Computed values

When a neutral Ga vacancy in Y3Rh3Ga8 in Immm (site 8l at 0 0.37 0.33, Ga-rich) is calculated with r2SCAN, the unrelaxed formation energy is 1.80 eV and the change of net moment is 0.0 μB.
When the (131) surface plane of B₆Fe₅ in Cmmm (top layer B, then Fe₂B₂) is calculated with r2SCAN, the surface energy is 1.81 J/m2.
We ran r²SCAN+rVV10 on STe₂Y in Cmcm and found that its volume is 26.7 Å³/atom.
We ran HSE06 on the (116) surface plane of As₃GaIn₂ in I-4m2 (top layer As3GaIn2, then As3GaIn2, from the bulk band edges) and found that its electron affinity is 4.58 eV.
We ran r2SCAN on the (021) surface plane of Ca₂InN in Cmcm (top layer CaIn, then N) and found that its work function is 3.20 eV.
We ran r²SCAN+rVV10 on the (001) surface of C6H6CuN8O4 in P21/c (ending in N (out of ON2) over N, CH, ON (out of ON2) and N) and found that its surface energy is 0.49 J/m2.
When Er on In's site in In7AlP8 in F-43m (site 24g at 0.0 0.25 0.25, in the growth that favours it most) is calculated with r²SCAN+rVV10 with HSE06 band edges, the formation energy with Fermi level at valence band top (charge 0) is 1.68 eV.
We ran r²SCAN with HSE06 band edges on nitrogen replacing oxygen (N_O) in δ′-strontium metasilicate (Wyck. 4e, frac. coords [0.32, 0.06, 0.54]) and found that its unpaired electrons (charge +3) is 0.00, its unpaired electrons (charge +2) is 1, its unpaired electrons (charge +1) is 0.00, its unpaired electrons (charge 0) is 1 and its unpaired electrons (charge -1) is 0.00.